DFT results

| crystal | system | functional | nearest-neighbor F-Ru distance (shortest) [Å] | F solute Bader net charge [e] | increase in normal expansion over the pure, solute-free grain boundary [Å] |
|---|---|---|---|---|---|
| F at the (10-11)[1-210] symmetric tilt grain boundary in hcp Ru | substituting for Ru, 2.53 solute atoms per nm² | r2SCAN meta-GGA | 2.15 | -0.71 | -0.01 |